Computed values

[optB86b-vdW] a 3-layer stack of BN in Ab Ba Ab stacking, sites lettered from the bottom, anions in capitals (remark: not checked against measurements; this method probably binds layers somewhat too strongly): interlayer binding energy per unit area per interface = 24.81 meV/Å²
[DD-PBE0 on HSE06 geometries] monoclinic zirconium dioxide (No. 14), (Al_Zr–Cl_O) defect complex, charge +1, spin 1/2, on the O site with 3 Zr at a mean 2.09 Å, about C1 symmetry, nucleus: O with 4 Zr at 2.14 to 2.41 Å, 2.51 Å from the atom with the most spin (remark: this charge is never the stable one): ¹⁷O A_iso = -6.47 MHz, axial component of the ¹⁷O hyperfine tensor, (A∥ − A_iso)/2 = -5.15 MHz, nuclear quadrupole coupling constant of ¹⁷O = -1.00 MHz, net unpaired spin inside the atomic Voronoi polyhedron = 0.027 electrons
[HSE06] o-hafnia (No. 29), (Si_Hf–Hᵢ) defect complex, charge 0, spin 1/2, about C1 symmetry, nucleus: H with 1 O at 1.00 Å and 1 Hf at 2.57 Å, part of the defect, 1.88 Å from the atom with the most spin (remark: this charge is never the stable one; the electron may be partly the host's own): smallest-magnitude principal value of the ¹H hyperfine tensor = -40.2 MHz, ¹H hyperfine parameter A2 (principal values ordered by magnitude) = -42.0 MHz, largest-magnitude eigenvalue of A(¹H) = 67.2 MHz
[r2SCAN+rVV10 on rescaled rev-vdW-DF2 geometries] Pd in place of one Si atom in the top plane of the Si-terminated C49-TiSi2(021) surface, axes a < c < b (remark: the same calculation in rev-vdW-DF2 missed its lab check on pure metals; the real surface would probably be partly covered by its own adatoms; metastable, as the impurity lies lower away from the site): E_sub (Pd replacing Si, solid Pd and Si as references) = -0.09 eV, ΔE_seg (this site minus the equivalent site at 5.4 Å depth) = -0.68 eV
[RPBE-D3(0) on r2SCAN+rVV10 geometries] single N atom on a freestanding 1H-WS₂ monolayer with one S vacancy in the top surface (remark: barely checked against measurements): Eb (most stable site, vs. free atom, positive when bound) = 6.10 eV, E(adsorbed) − E(sheet) − ½E(N₂), deepest site = -1.07 eV, energy of the most stable site referenced to the pristine-sheet adatom = -4.87 eV
[r2SCAN] amorphous indium gallium oxide with an atomic In:Ga ratio of 1:1, O atom (bonded to 1 In and 2 Ga; 3.38 Å from the defect) at interstitial H (charge +1; as a hydroxyl; nearest metals In at 2.5 Å, In at 2.6 Å, In at 2.7 Å, Ga at 2.8 Å and Ga at 2.8 Å) (remark: such values missed their lab check; a learned potential made the glass; includes a lasting rearrangement of the glass): ¹⁷O quadrupolar coupling constant C_Q = 6.88 MHz, asymmetry parameter η of the electric field gradient tensor = 0.22
[r2SCAN with half a core hole] amorphous In-Zn oxide (In:Zn = 1:5), O atom (neighbours Zn at 1.93 Å (which has 4 O), Zn at 1.96 Å (4 O), Zn at 2.00 Å (4 O), In at 2.15 Å (5 O)), defect-free, quenched sample 3, 1 eV broadening, energy scale calibrated to ZnO's measured peak (remark: such values missed their lab check; a learned potential made the glass): energy position of peak 5 of 5 in the O K-edge X-ray absorption near-edge structure = 543.3 eV
[r2SCAN+rVV10] AlN(0001), with OH on three in four of the top Al atoms and H2O on the rest, Si atom (in ClH2Si; bonded to 2 H and Cl, and to O of the surface) of reacted SiH2Cl2 (split into ClH2Si (on O) and Cl (with no bond to the surface)), coverage 1.00 per nm² (remark: the slab has an unscreened polarization field; the surface is metastable, as it has a lower form; other products may be lower): d_Si-H = 1.47 Å, d_Si-Cl = 2.12 Å, d(Si–O_surf) = 1.60 Å, perpendicular height above the outermost heavy atom of the adsorbate-free substrate = 1.6 Å
[r2SCAN] α-quartz SiO2 (P3221), Hf on Si's site next to Hf on Si's site, in its lowest form at each charge (remark: the pair may not be bound; not checked against measurements): Ω_rel at q = 0 = 39.8 Å³, formation energy sensitivity to equibiaxial tensile strain in the (001) plane for the defect with charge 0, ∂E_form/∂ε = -175 meV/%, lowest slope of formation energy vs. tensile strain among defect orientations, uniaxial stress along [100], charge 0 = -113 meV/%, highest slope of formation energy vs. tensile strain among defect orientations, uniaxial stress along [100], charge 0 = -44 meV/%
[binary-encounter-Bethe (BEB) theory on G0W0 levels//ωB97X-D3(BJ)] gaseous Pb(OH)4, name: tetrahydroxolead (remark: this method missed its lab check; too low, as an outer core shell is left out): maximum total electron ionization cross section σ_max = 11.6 Å²
[r2SCAN with HSE06 band edges] HfZrO4 (P21), Ag on Hf's site, an ordered alloy: highest stable defect charge state = 1 e, minimum stable charge state = -3 e
[r2SCAN+rVV10] a bilayer of boron phosphide on MoSSe (Se-Mo-S from the bottom) sliding from AbA Ba to AbA Cb stacking, sites lettered from the bottom, anions in capitals, strained to a common lattice (remark: not checked against measurements): interlayer binding energy (in AbA Cb stacking) = 20.25 meV/Å², sliding barrier (out of AbA Cb stacking) = 25.94 meV per unit cell, sliding barrier per area (out of AbA Cb stacking) = 2.897 meV/Å², sliding barrier (out of AbA Ba stacking) = 0.36 meV per unit cell, peak interlayer shear stress (out of AbA Cb stacking) = 529 MPa
[DD-PBE0 on HSE06 geometries] wurtzite ZnO (P63mc), Cu on Zn's site next to Si on Zn's site, charge +2, spin 1/2, about C1 symmetry, nucleus: O with 1 Cu at 1.88 Å and 3 Zn at 1.98 to 2.00 Å, 1.88 Å from the atom with the most spin: ¹⁷O A_iso = -12.5 MHz, axial component of the ¹⁷O hyperfine tensor, (A∥ − A_iso)/2 = -11.5 MHz, nuclear quadrupole coupling constant of ¹⁷O = -1.10 MHz, net unpaired spin inside the atomic Voronoi polyhedron = 0.062 electrons
[ωB97X-D3(BJ)] protonolysis reaction TaH₂(CH₃)Cl₂(g) + H₂(g) → TaH₃Cl₂(g) + CH₄(g): r_Ta–H (new bond in product 1) = 1.73 Å, Mayer bond order of the new Ta-H bond in the first product = 0.95, charge on Ta in the first product from Hirshfeld population analysis = 0.52 e, H-C bond length in the second product (bond formed by the reaction) = 1.10 Å, Mayer bond order (MBO) of the newly formed H–C bond in the second product = 1.00
[LAK on r2SCAN geometries] 3C-SiC (F-43m) with V on 3.12% of the C sites (1.5×10²¹ cm⁻³), periodic array of neutral dopants, at the undoped r2SCAN lattice, site symmetry 3m, no spin-orbit coupling (remark: not checked against measurements; the valence band edge is ill-defined): computed centroid of the second-lowest majority-spin V-d-derived gap state relative to E_VBM = 1.44 eV, computed bottom of the second-lowest majority-spin V d level in the gap (above the valence band edge) = 1.15 eV, computed top of the second-lowest majority-spin V d level in the gap (above the valence band edge) = 1.60 eV, fractional occupation of the second-lowest majority-channel V d level in the gap = 100 %, share on V of the second-lowest majority-spin V d level in the gap = 63 %
[r2SCAN] amorphous gallium zinc oxide with an atomic Ga:Zn ratio of 5:1, O atom (bonded to 3 Ga; 3.76 Å from the defect) at interstitial H (charge +1; as a hydroxyl; nearest metals Ga at 2.4 Å, Ga at 2.5 Å, Ga at 2.5 Å, Zn at 3.0 Å and Ga at 3.1 Å) (remark: such values missed their lab check; a learned potential made the glass): ¹⁷O quadrupolar coupling constant C_Q = 6.23 MHz, asymmetry parameter η of the electric field gradient tensor = 0.29
[r2SCAN with a full core hole] amorphous In-Ga oxide (In:Ga = 1:2), O atom (of a hydroxyl; neighbours Ga at 1.87 Å (which has 4 O), Ga at 1.96 Å (6 O); H at 0.976 Å; 0.98 Å from the defect) at interstitial H (charge +1; as a hydroxyl; nearest metals Ga at 2.4 Å, Ga at 2.5 Å, In at 3.0 Å, Ga at 3.2 Å and Ga at 3.3 Å), 1 eV broadening, energy scale calibrated to ZnO's measured peak (remark: not checked against measurements; a learned potential made the glass; includes a lasting rearrangement of the glass): peak photoabsorption cross section in the single-peaked O K-edge spectrum = 1.78 Mb
[HISS] rutile (titanium dioxide), point defect Cu_Ti, spin magnetic moments of 2 and 1 μB in charge states -1 and -2, respectively (remark: depends on the cell's size; this method missed its lab check): trap level Et − Ev (-/2-) = 1.11 eV, trap depth Ec − Et (-/2-) = 3.04 eV
[RPBE on r2SCAN geometries] HfN (hafnium nitride) (No. 225), point defect Inᵢ (remark: not checked against measurements; it pushes an atom of N off its site): solution energy of In relative to bulk In = 12.50 eV
[ωB97M-V//ωB97X-D3(BJ)] gas-phase abstraction Cu(hfac)(cod) + H → Cu(cyclo[CH2CH2CHCHCH2CHCHCH])(hfac) + H2, cod: 1,5-cyclooctadiene, hfac: hexafluoroacetylacetonate (remark: this method missed its lab check on transition metals' reaction enthalpies): ΔH of reaction at 298 K = -69.5 kJ/mol, reaction Gibbs energy ΔrG at 100 °C and 1 bar = -78.8 kJ/mol, reaction Gibbs energy ΔrG at 200 °C and 1 bar = -81.4 kJ/mol, reaction Gibbs energy ΔrG at 300 °C and 1 bar = -84.2 kJ/mol, reaction Gibbs energy ΔrG at 400 °C and 1 bar = -87.0 kJ/mol
[HSE06] wurtzite gallium nitride (No. 186), (Ca_Ga–Zn_Ga) defect complex, charge -1, spin 1/2, about Cs symmetry, nucleus: N with 3 Ga at 1.91 to 1.92 Å and 1 Zn at 2.00 Å, 3.11 Å from the atom with the most spin, mean of 2 alike: ¹⁴N principal hyperfine coupling constant (smallest in magnitude) = 0.44 MHz, ¹⁴N HFC principal value Aii (second largest in magnitude) = 0.52 MHz, largest-magnitude principal value of the ¹⁴N hyperfine tensor = 4.75 MHz, core contribution to A_iso(¹⁴N) = -1.28 MHz
[r2SCAN] amorphous Ta₅₀Si₂₀N₃₀ with one added Bi atom, optimized from starting points in the largest free-volume pockets, avg. over sites (remark: this method missed its lab check; a learned potential made the glass; an estimate, as the glass settled further at some sites; single hops understate the barrier to diffusion): E_sol at the saddle point of the easiest hop, referenced to bulk Bi = 4.88 eV
[r2SCAN] amorphous InGaZnO_x (In/Ga/Zn molar ratio 1/1/4), O atom (bonded to 1 In and 3 Zn; 3.17 Å from the defect) at an O vacancy with one H 3.8 Å away (charge -1; as H on metal; the missing O was bonded to 1 In, 1 Ga and 2 Zn; the metals nearest to the vacant site are Zn at 1.6 Å, In at 1.6 Å, Zn at 2.1 Å, Zn at 2.4 Å and Ga at 2.9 Å) (remark: not checked against measurements; a learned potential made the glass; it may ionize in a larger cell; metals trap two of the electrons, and in HSE06 such forms are almost never as stable as charge +1; without the cell's charged background, about 0.2 eV higher per unit of positive charge; with the core hole its sign may differ): initial-state O 1s binding energy relative to the average for oxygen in the defect-free film = -0.03 eV, initial-state ΔBE(O 1s) vs. the same atom without the defect = 0.13 eV
[HSE06 ΔSCF on r2SCAN geometries] amorphous indium gallium oxide with an atomic In:Ga ratio of 3:1, In atom (neighbours O at 2.16, 2.18, 2.21, 2.29, 2.39 and 2.60 Å; H at 1.84 Å; nearest metal In at 3.28 Å; 1.84 Å from the defect) at interstitial H (charge -1; as H on metal; nearest metals In at 1.8 Å, In at 2.1 Å, In at 2.3 Å, In at 2.8 Å and In at 3.5 Å) (remark: not checked against measurements; a learned potential made the glass; usually not the lowest form at this charge; without the cell's charged background, about 0.2 eV higher per unit of positive charge): In 3d core-level binding energy shift relative to the In average in the defect-free film = -0.03 eV